First-principles data

When a (1 0 0)-oriented surface of Pd-Pt-Ag compound Pd3Pt2Ag (P4/mmm, no. 123) (terminated by half a plane of Pd over Pt2Ag) is calculated with r2SCAN, the mean of the two principal surface stresses (tension positive) is 1.7 N/m.
We ran HSE06 on a (1 1 0)-oriented surface of thorium oxide (ThO2) (Fm-3m, no. 225) (terminated by half a plane of ThO2 over ThO2, from the bulk band edges) and found that its ionization potential (IP) is 6.16 eV.
We ran r2SCAN+rVV10 on thallium bismuth tin sulfide (TlBiSnS3) (P21/m, no. 11) and found that its formation energy per atom is -0.49 eV/atom.
We ran r2SCAN on a neutral missing Mg atom (v_Mg) in triclinic Mg2B2O5 (Mg-rich chemical potentials, position 2i, (x, y, z) = (0.23, 0.21, 0.35)) and found that its energy of formation is 9.85 eV.
When the (001) surface of Ruddlesden-Popper SrLa2Al2O7 (I4/mmm) (ending in O over La) is calculated with r2SCAN, the surface energy is 0.98 J/m².
We ran DD-RSH-CAM on Al on Sc's site in ScAl3N4 (Cm) and found that its ε(+1/0) − Ev is 0.73 eV and its donor ionization energy (+1/0) is 4.91 eV.
We ran r2SCAN on a neutral missing Ga atom (v_Ga) in Sc-Ru-Ga compound Sc6Ru7Ga16 (Fm-3m, no. 225) (Wyckoff site 32f, x = 0.12, y = 0.12, z = 0.12, Ga-rich chemical potential) and found that its defect formation energy (no ionic relaxation) is 1.90 eV and its total magnetic moment change ΔM is 0.0 μB.
When tantalum sulfide (TaS2) (R-3m, no. 166) is calculated with r2SCAN+rVV10, the monolayer thickness between outermost atomic centers is 3.04 angstrom, the single-layer strain on separation from the parent crystal is 0.2 %, the layer-to-layer distance in the crystal is 6.08 angstrom and the shortest interlayer contact distance d_min is 3.61 angstrom.
When an interstitial H atom (H_i) in NaCl-type SrSe is calculated with r2SCAN+rVV10 with HSE06 band edges, the ε(+1/-1) − Ev is 1.71 eV and the Ec − ε(+1/-1) is 1.36 eV.
We ran HSE06 on the C-C pair (C_As–C_As) in zinc-blende GaAs (F-43m, no. 216) and found that its Eb for p-type limit, EF = Ev (positive means attraction) is -0.49 eV, its Eb for EF = Ev + Eg/2 (positive means attraction) is -0.49 eV, its Eb for n-type limit, EF = Ec (positive means attraction) is -0.49 eV and its Eb for neutral defects (positive means attraction) is -0.49 eV.
When LiY(BH4)4 (P-42m) is calculated with r2SCAN+rVV10, the calculated smallest valence-to-conduction band separation at the same k-point is 6.32 eV.
We ran HSE06 on the B-C pair (B_Ga–C_N) in wurtzite GaN (P63mc, no. 186) (remark: B_Ga–C_N(+3) has rearranged away from the named sites) and found that its ε(+3/0) − Ev is 0.71 eV and its Ec − ε(+3/0) is 2.48 eV.
When an Al atom occupying a Si lattice site (Al_Si) in pseudowollastonite-type SrSiO3 (on the 8f position with (x, y, z) = (0.12, 0.46, 0.25)) is calculated with HSE06 (remark: further charges may be stable), the acceptor ionization energy (0/-1) is 1.24 eV and the Ec − ε(0/-1) is 5.18 eV.
When a (1 0 0)-oriented surface of barium yttrium cobalt oxide (BaY2CoO5) (Pnma, no. 62) (terminated by 2 O over Y, from the bulk band edges) is calculated with HSE06, the conduction band minimum below the vacuum level is 1.03 eV.
When the U-Al compound UAl4 (Imma, no. 74) is calculated with r2SCAN, the dNN(Al–Al) is 2.62 angstrom and the NN U–Al separation is 3.07 angstrom.
When a Se-on-Te antisite (Se_Te) in W3Te2Se4 (P-6m2, no. 187) (optimal growth conditions for forming the defect) is calculated with r2SCAN+rVV10 with HSE06 band edges (remark: Its formation energy is below zero at every Fermi level, so either the crystal takes up this defect in bulk, or a competing phase that would limit it isn't listed), the defect formation energy at the valence band maximum (q = +1) is 0.01 eV and the defect formation energy at the valence band maximum (q = 0) is -0.24 eV.